Simulation summary

With RPBE on r2SCAN geometries, we obtain for an extra Y atom in amorphous Ru80P20 (relaxed from the largest voids, mean over sites) (remark: the same calculation in r2SCAN missed its lab check; a learned potential made the glass; some hops end in hardly any well; single hops understate the barrier to diffusion) a barrier of the easiest single hop of 1.85 eV.

Calculations on an excess V atom in non-crystalline Ru₈₀P₂₀ (atom relaxed after insertion at the largest voids, unweighted mean over sites) with DFT (r2SCAN) (remark: this method missed its lab check; a learned potential made the glass; single hops understate the barrier to diffusion) yield a barrier of the easiest single hop of 1.08 eV.

With RPBE on r2SCAN geometries, we obtain for an excess Au atom in non-crystalline Cu₅₀Zr₅₀ (atom relaxed after insertion at the largest voids, unweighted mean over sites) (remark: the same calculation in r2SCAN missed its lab check; a learned potential made the glass; other atoms move most in some hops; single hops understate the barrier to diffusion) a barrier of the easiest single hop of 0.86 eV.

With RPBE on r2SCAN geometries, we obtain for an excess K atom in non-crystalline Ta₅₀N₃₂O₁₈ (atom relaxed after insertion at the largest voids, unweighted mean over sites) (remark: the same calculation in r2SCAN missed its lab check; a learned potential made the glass; some hops end in hardly any well; the glass settled further at some sites; other atoms move most in some hops; single hops understate the barrier to diffusion) a barrier of the easiest single hop of 1.78 eV and a solution energy at the easiest hop's saddle (against bulk K) of 2.78 eV.